Simulation summary

We ran HSE06 on Al₂Ga₂In₃As₇ in R3m, no. 160 and found that its theoretical smallest direct gap is 0.796 eV. Experimentally, unstrained SiC (cubic, F-43m) has a smallest direct gap of 6.0 eV (300 K). When 27R-silicon carbide in R3m, no. 160 (-3% [11̄00] uniaxial strain) is calculated with HSE06, the theoretical smallest direct gap is 4.125 eV, the energy relative to the unstrained structure is 14.77 meV/atom and the uniaxial stress (tension positive) is -15.38 GPa. We ran HSE06 on NbYSe₄ in I4₁/a, no. 88 and found that its theoretical smallest direct gap is 1.140 eV. When Bi₂Sn₂STe₄ in R3m, no. 160 is calculated with MN15, the theoretical smallest direct gap is 1.628 eV.